compound, method, charge on Nb in the first product from Hirshfeld population analysis [e], r_H–Cl (new bond in product 2) [angstrom], BO_Mayer(H–Cl) of the new bond in product 2
the gas-phase abstraction NbCl5 + H → NbCl4 + HCl, ωB97X-D3(BJ), 0.67, 1.28, 0.99
abstraction Nb(CH3)3Cl2(g) + H(g) → Nb(CH3)3Cl(g) + HCl(g), ωB97X-D3(BJ), 0.73, 1.28, 0.99